Calculated properties

Formula & Space group & System & Method & WF [eV] & measured \\
\hline
tetragonal Al$_{2}$Pd$_{2}$Ba & I4/mmm & (103) surface & r2SCAN meta-GGA & 3.3 & - \\
orthorhombic NiCoB & Fmmm & (131) surface & r2SCAN meta-GGA & 5.1 & - \\
hexagonal Re$_{2}$MoN & P$\bar{6}$m2 & (0001) surface & r2SCAN meta-GGA & 5.8 & - \\
hexagonal VSi$_{2}$ & - & (10$\bar{1}$1) surface & GGA-PBEsol & 4.7 & VSi2 (P6222): work function 3.2 eV (298 K) \\